Calculated properties

When Cr$_5$MnRh$_6$ [Cmmm, #65] is calculated with PBEsol (remark: not the ground state; doubtful), the bulk modulus is 207 GPa.
When a neutral Cu-on-Pd antisite (12-fold site) in Pd5CuAs [P4/mmm] (28-atom cell, from the pure elements) is calculated with WC (remark: doubtful: it includes the strain energy of another functional's geometry), the E$_{form}$ is 0.05 eV.
We ran r²SCAN on a neutral Cu vacancy (VCu) in ZrNbCu$_2$Si$_4$ [P4mm, #99] (periodic cell with 32 atoms) and found that its density of states within about 0.4 eV of the Fermi energy is 0.240 states/eV per atom.
We ran PET-OMAD-S (machine-learned potential) on MgZnMo$_2$O$_8$ [P2, #3] and found that its ΔH$_{mix}$ relative to ZnMoO$_4$ (P2/c) and MgMoO$_4$ (P2/c) is -0.492 meV per atom.
When a Mn dopant on a Zr site (MnZr) (next to 4 Mo and 9 Zr) in Zr$_5$Mo [P4/mmm, #123] (1/20 substitution) is calculated with HSE06 (remark: doubtful: the cells may differ in a second way, such as a distortion that only some of them made, so their differences needn't come from the stated change), the substitution energy E$_{sub}$ is 0.17 eV.
When the (11$\bar{2}$0) facet of Ni$_2$Cu$_4$Al [R3m, #160] (slab thickness = 5.1 Å) is calculated with EAM (force field), the surface energy σ is 1.67 J m-2.
We ran HISS on the (100) facet of Hf$_2$Zr$_3$C$_5$ [C2/m, #12] (slab thickness = 9.5 Å) and found that its work function φ is 3.53 eV.
When a S dopant on an I site (SI) in RbH$_2$SeI [Pmma, #51] (1/8 substitution) is calculated with DD-r²SCANH, the theoretical maximum gap around the Fermi energy is 3.561 eV, the total magnetic moment per cell is 1 μB and the largest atomic spin magnetic moment is 0.221 μB.
We ran vdW-DF3-opt1 on the (100) facet of Ag$_2$SnS$_2$Se [Cmc2$_1$, #36] (slab thickness = 12.2 Å) and found that its ionization potential (IP) is 5.51 eV.
When I substituting for Se (site 3 of 3) in CdZn2Se3 [Cc] (1 in 18) is calculated with PET-OMAD-S (machine-learned potential), the substitution energy E$_{sub}$ is 0.62 eV.
We ran r²SCAN on a Fe dopant on a Cu site (FeCu) in CuSbTe [Pnma, #62] (1/8 substitution) and found that its substitution energy E$_{sub}$ is 0.69 eV.
When neutral antisite Pd on the Ba sublattice (PdBa) in BaPd$_4$Bi$_2$ [P4$_2$/mnm, #136] (periodic cell with 28 atoms) is calculated with r²SCAN, the density of states within about 0.4 eV of the Fermi energy is 0.551 states/eV per atom.
We ran HSE06 on a Be dopant on a Cu site (BeCu) in stannite Cu$_2$ZnGeTe$_4$ (1/8 substitution) and found that its theoretical maximum gap around the Fermi energy is 0.281 eV and its theoretical HOMO-LUMO gap is 0.000 eV.
When the (311) facet of Cu3Au-type MnNi$_3$ (slab thickness = 6.3 Å) is calculated with PBEsol, the surface energy σ is 2.83 J m-2.
When a Sb dopant on a P site (SbP) in TiP$_2$O$_6$F$_2$ [P$\bar{3}$, #147] (1/6 substitution) is calculated with r²SCAN+D3(BJ), the substitution energy E$_{sub}$ is 4.84 eV.
We ran PBEsol on Zr$_3$Au [P4/mmm, #123] and found that its density of states within about 0.2 eV of the Fermi energy is 0.731 states/eV per atom.
We ran HSE06 on arsenopyrite-type RhP$_2$ [P2$_1$/c, #14] and found that its average bond length from Rh to its 6 closest atoms is 2.349 angstrom.
When Pd$_{12}$GaSb$_3$ [P4/mmm, #123] is calculated with N12, the density of states within about 0.4 eV of the Fermi energy is 0.475 states/eV per atom.
We ran r²SCAN+SOC on Cd substituting for In in Ti3In [Pm-3n] (1 in 8) and found that its density of states within about 0.4 eV of the Fermi energy is 1.296 states/eV per atom.
We ran r²SCAN on Mg$_2$Rh [I4/mmm, #139] and found that its lattice parameter a is 3.176 angstrom and its c-axis length is 10.01 angstrom.
When a neutral Pd vacancy (VPd) (next to 10 Pd and 2 Pt) in PtPd$_8$ [I4/mmm, #139] (27-site supercell, μ_Pd at the Pd-rich limit) is calculated with PBEsol, the E$_{form}$ is 1.49 eV.
We ran AM05 on an Ag dopant on a Ca site (AgCa) in ilmenite-type CaSnO$_3$ (1/8 substitution) and found that its total magnetic moment per cell is 0.998 μB and its largest atomic spin magnetic moment is 0.369 μB.
We ran v2-sregTM on CoRu$_8$ [C2/m, #12] and found that its density of states within about 0.4 eV of the Fermi energy is 1.134 states/eV per atom.
We ran WC on the (110) facet of Mo$_8$Ru [I4/mmm, #139] (slab thickness = 6.6 Å) (remark: doubtful: it includes the strain energy of another functional's geometry) and found that its surface energy σ is 3.21 J m-2.